With HISS, we obtain for a Ca-on-Hf substitution paired with a H interstitial defect in baddeleyite-type hafnium(IV) oxide (N↑ − N↓ equivalent to 0 μB at q = +1 and 1 μB at q = 0, higher-lying local minimum at q = 0) (remark: one charge is never the lowest (negative U); one vibration describes it poorly; from an extrapolated curve; such values missed their lab check) an electron–phonon coupling strength (Huang–Rhys factor) in charge state +1, from the geometry of charge state 0 of 44.

Calculations on a Fe interstitial defect in α-aluminum(III) oxide (R-3c, #167) (net magnetization 1 μB (q = -1), 2 μB (q = -2)) with r²SCAN (remark: one charge is never the lowest (negative U); the spin is unsure; a lower electronic state was found; one vibration describes it poorly; such values missed their lab check) yield an electron–phonon coupling strength (Huang–Rhys factor) in charge state -1, from the geometry of charge state -2 of 38, an effective phonon energy ħΩ in charge state -1, along the -1/-2 configuration coordinate of 42 meV and an effective phonon energy ħΩ in charge state -2, along the -1/-2 configuration coordinate of 43 meV.

With HISS, we obtain for a S-on-O substitution paired with a vacancy on the Ga sublattice in beta-gallium sesquioxide (C2/m, #12) (4 O around the Ga site (mean 1.84 Å) and 3 Ga around the O site (mean 1.91 Å), M = 0 μ_B for charge -1, 1 μ_B for charge -2, charge -1 in its metastable form) (remark: the same atoms are lower as another defect; a lower electronic state was found; one charge is never the lowest (negative U); one vibration describes it poorly; such values missed their lab check) an electron–phonon coupling strength (Huang–Rhys factor) in charge state -1, from the geometry of charge state -2 of 40, an effective phonon energy ħΩ in charge state -1, along the -1/-2 configuration coordinate of 67 meV and an effective phonon energy ħΩ in charge state -2, along the -1/-2 configuration coordinate of 39 meV.

With HSE06, we obtain for a S-on-O substitution paired with a Li interstitial defect in α-quartz silicon(IV) oxide (P3_221, #154) (net magnetization 0 μB (q = +1), 1 μB (q = 0)) (remark: a lower electronic state was found; one charge is never the lowest (negative U); the pair isn't bound at some charges; one vibration describes it poorly; from an extrapolated curve; such values missed their lab check) an electron–phonon coupling strength (Huang–Rhys factor) in charge state 0, from the geometry of charge state +1 of 81.